First-principles data

crystal; symmetry; theory; result; expt.
bismuth indium telluride BiInTe; Pnma; r2SCAN+rVV10; "density 7.23 g/cm³; formation energy ΔEcp relative to the most competing phases -13 meV atom⁻¹; E_coh per atom 2.87 eV/atom"; -
barium hafnium oxide Ba₃Hf₂O₇; I4/mmm; r2SCAN; "density 7.70 g/cm³; formation energy ΔEcp relative to the most competing phases -1 meV atom⁻¹; E_coh per atom 6.75 eV/atom"; -
lithium tin selenide LiSn₄Se₅; I4/m; r2SCAN; "density 5.72 g/cm³; formation energy ΔEcp relative to the most competing phases 40 meV atom⁻¹; E_coh per atom 3.28 eV/atom; total density of states (TDOS) at EF 0.32 per eV per atom"; -
lanthanum nickel phosphide La₆Ni₆P₁₇; I4̄3m; r2SCAN; "density 5.37 g/cm³; formation energy ΔEcp relative to the most competing phases -29 meV atom⁻¹; E_coh per atom 4.80 eV/atom; total density of states (TDOS) at EF 0.21 per eV per atom"; -
indium sulfide In₃S; R3̄m; r2SCAN+rVV10; "density 6.35 g/cm³; formation energy ΔEcp relative to the most competing phases 67 meV atom⁻¹; E_coh per atom 3.04 eV/atom; total density of states (TDOS) at EF 0.33 per eV per atom"; -
intermetallic Sc₃Mg₂Pd₃; P4mm; r2SCAN; "density 5.59 g/cm³; formation energy ΔEcp relative to the most competing phases 39 meV atom⁻¹; E_coh per atom 4.13 eV/atom; total density of states (TDOS) at EF 0.49 per eV per atom"; -
praseodymium vanadium germanide PrVGe₃; P6₃/mmc; r2SCAN; "density 7.00 g/cm³; formation energy ΔEcp relative to the most competing phases -9 meV atom⁻¹; total density of states (TDOS) at EF 0.14 per eV per atom"; -
S-MgCuAl₂; -; r2SCAN; "density 3.63 g/cm³; formation energy ΔEcp relative to the most competing phases -27 meV atom⁻¹; E_coh per atom 3.39 eV/atom; total density of states (TDOS) at EF 0.27 per eV per atom"; -
Bi2O2(BO3); Cmc21; r2SCAN; "density 8.25 g/cm³; formation energy ΔEcp relative to the most competing phases 77 meV atom⁻¹; E_coh per atom 4.70 eV/atom; total density of states (TDOS) at EF 0.28 per eV per atom"; -
molybdenum boride Mo₅B₆; Cmmm; r2SCAN; "density 8.35 g/cm³; formation energy ΔEcp relative to the most competing phases 41 meV atom⁻¹; E_coh per atom 6.40 eV/atom; total density of states (TDOS) at EF 0.39 per eV per atom"; -
Nb2VC2; C2/m; r2SCAN; "density 7.09 g/cm³; formation energy ΔEcp relative to the most competing phases 39 meV atom⁻¹; E_coh per atom 7.16 eV/atom; total density of states (TDOS) at EF 0.41 per eV per atom"; -
(H₃O)₂TiF₆; P321; r2SCAN+rVV10; "density 2.43 g/cm³; formation energy ΔEcp relative to the most competing phases 14 meV atom⁻¹; E_coh per atom 4.11 eV/atom"; -
benitoite (BaTiSi₃O₉); -; r2SCAN+rVV10; "density 3.69 g/cm³; formation energy ΔEcp relative to the most competing phases -19 meV atom⁻¹; E_coh per atom 6.62 eV/atom"; density = 3.65 g/cm³ (benitoite, from specific gravity)
GeSbTe₃; R3m; r2SCAN+rVV10; "density 6.37 g/cm³; formation energy ΔEcp relative to the most competing phases 44 meV atom⁻¹; E_coh per atom 2.94 eV/atom; total density of states (TDOS) at EF 0.52 per eV per atom"; -
neodymium thorium phosphide Nd₅Th₃P₈; R3̄m; r2SCAN+rVV10; "density 6.81 g/cm³; formation energy ΔEcp relative to the most competing phases 1 meV atom⁻¹; total density of states (TDOS) at EF 0.32 per eV per atom"; -
PtGeTe; P2₁3; r2SCAN; "density 10.52 g/cm³; formation energy ΔEcp relative to the most competing phases 29 meV atom⁻¹; E_coh per atom 4.42 eV/atom"; -